DFT results

- α-quartz SiO2, complex formed by a C atom occupying a Si lattice site and an Al atom occupying a Si lattice site (C(Si)–Al(Si)), charge 0, spin 1/2, about C1 symmetry, nucleus: O with 1 Si at 1.66 Å, with the most spin: PBEsol on HSE06 geometries isotropic hyperfine interaction with the oxygen-17 nucleus -21.2 MHz, ¹⁷O axial hyperfine parameter b with A∥ = a + 2b -119 MHz, quadrupolar coupling constant χ of oxygen-17 -13.6 MHz, Voronoi atomic spin population ρ 0.824 electrons
- corundum (Al2O3), complex formed by a H interstitial and a F atom occupying an O lattice site (H(i)–F(O)), charge -1, spin 1/2, about C1 symmetry, nucleus: O with 4 Al at 1.79 to 2.06 Å, 1.88 Å from the atom with the most spin: PBEsol on HSE06 geometries (remark: this charge is never the stable one) isotropic hyperfine interaction with the oxygen-17 nucleus -190 MHz, ¹⁷O axial hyperfine parameter b with A∥ = a + 2b -10.7 MHz, quadrupolar coupling constant χ of oxygen-17 1.76 MHz, Voronoi atomic spin population ρ 0.091 electrons
- monoclinic HfO2, Sn atom occupying a Hf lattice site (Sn(Hf)), charge -1, spin 1/2, about C1 symmetry, nucleus: O with 3 Hf at 2.11 to 2.20 Å and 1 Sn at 2.37 Å, 2.37 Å from the atom with the most spin: HSE06 hybrid DFT (remark: this charge is never the stable one) isotropic hyperfine interaction with the oxygen-17 nucleus -51.4 MHz, ¹⁷O axial hyperfine parameter b with A∥ = a + 2b -7.56 MHz, quadrupolar coupling constant χ of oxygen-17 -0.70 MHz, EFG asymmetry parameter η 0.78, Voronoi atomic spin population ρ 0.062 electrons, s-projected spin magnetization within the atom's PAW sphere 0.006 electrons